According to r2SCAN+U, Ca2MnHfO6 in P21/c has a largest spin moment within a sphere of 2.60 μB, a mean spin splitting in the top 1 eV of filled states of 0.023 eV, a mean spin splitting in the bottom 1 eV of empty states of 0.013 eV and a best other order less best altermagnet of 0.0 meV per magnetic atom. At the DFT-r2SCAN level, RaLa$_{2}$CoS$_{5}$ in I4/mcm, no. 140 shows a largest spin moment within a sphere of 2.28 μB. At the DFT-r2SCAN level, GdPtSn in Pnma, no. 62 shows a largest spin moment within a sphere of 7.08 μB and a best other order less best altermagnet of -4.1 meV per magnetic atom. At the r2SCAN+U level, YCoF$_{7}$ in P2$_{1}$/c, no. 14 shows a largest spin moment within a sphere of 0.87 μB and a best other order less best altermagnet of -0.6 meV per magnetic atom. At the DFT-r2SCAN level, Na4Y3US8 in R-3m shows a largest spin moment within a sphere of 2.58 μB. According to DFT-r2SCAN, Ti$_{6}$MnBi$_{2}$ in P$\bar{6}$2m, no. 189 has a largest spin moment within a sphere of 2.41 μB. At the DFT-r2SCAN level, Ti$_{2}$Cr$_{3}$Mn in R$\bar{3}$m, no. 166 shows a largest spin moment within a sphere of 1.48 μB. At the r2SCAN+U level, V$_{4}$O$_{3}$F$_{9}$ in P1, no. 1 shows a largest spin moment within a sphere of 1.37 μB. At the r2SCAN+U+rVV10 level, Ni(NH$_{3}$)$_{2}$Cl$_{2}$ in C2/m, no. 12 shows a largest spin moment within a sphere of 1.65 μB. According to r2SCAN+U, monoclinic ilvaite CaFe$_{3}$Si$_{2}$O$_{8}$(OH) has a largest spin moment within a sphere of 3.94 μB and a best other order less best altermagnet of -3.7 meV per magnetic atom. According to DFT-r2SCAN, LaCmO$_{2}$Cl$_{2}$ in P4mm, no. 99 has a largest spin moment within a sphere of 6.39 μB. At the DFT-r2SCAN level, MnV$_{3}$S$_{6}$ in P6$_{3}$22, no. 182 shows a largest spin moment within a sphere of 4.11 μB and a best other order less best altermagnet of -16 meV per magnetic atom. At the DFT-r2SCAN level, NbCrGe in Pnma shows a largest spin moment within a sphere of 2.70 μB and a best other order less best altermagnet of -342 meV per magnetic atom. According to r2SCAN+U, Cs$_{2}$BaNp$_{2}$O$_{7}$ in I4/mmm, no. 139 has a largest spin moment within a sphere of 1.74 μB, a mean spin splitting in the top 1 eV of filled states of 0.027 eV, a mean spin splitting in the bottom 1 eV of empty states of 0.019 eV and a best other order less best altermagnet of 0.0 meV per magnetic atom. At the r2SCAN+U level, BaNi(CO$_{3}$)$_{2}$ in R$\bar{3}$, no. 148 shows a largest spin moment within a sphere of 1.74 μB. According to DFT-r2SCAN, CoRh$_{2}$Te$_{2}$ in Ibam, no. 72 has a largest spin moment within a sphere of 1.13 μB.